formula, symmetry, system, theory, remark, result, experiment
BaSrSi, Pnma, "Y at the Ba position, 1 out of 8", WC, "doubtful: the moment doesn't fit the electron count, so bands are partly filled on this k-mesh", total magnetization of the cell 0.629 μ_B; maximum atom-resolved spin moment 0.068 μ_B, -
Ba2LaNbO6, C2/m, "Sc at the Ba position, 1 out of 6", hybrid DFT (HSE06), -, calculated width of the largest electronic gap close to E_F 4.088 eV; calculated HOMO-LUMO energy gap ΔE_HL 0.000 eV; total magnetization of the cell 1 μ_B; maximum atom-resolved spin moment 0.234 μ_B, -
La3IrPt, C2/m, -, DFT (r2SCAN), -, E_form -0.89 eV per atom, -
Ta2V3Ni, R-3m, "neutral vacant Ni site, vs. pure elements, 24 atoms/cell", MACE-MPA-0 (machine-learned potential), -, defect formation energy 2.63 eV, -
ZnO, Pnma, "(100) face, 8.5-Å-thick slab", r²SCAN+D3(BJ)-ATM, -, calculated band-gap energy 1.63 eV, "bulk ZnO (phase not stated): band gap 3.37 eV (direct, bulk, approximate)"
GaAl3N3As, P3m1, "neutral N vacancy (next to 1 Al and 3 Ga), 32-atom cell", r²SCAN+SOC, -, electronic density of states near the Fermi level (within about 0.4 eV) 0.122 states/eV per atom, -
V4Rh4Co, I4/mmm, "(001) face, 7.3-Å-thick slab", DFT (r2SCAN), -, E_vac − E_F 4.48 eV, -
Hf2ZrAgN, P4/mmm, "neutral antisite Hf on the Zr sublattice, 30 atoms/cell", DFT (r2SCAN), -, electronic density of states near the Fermi level (within about 0.4 eV) 0.480 states/eV per atom, -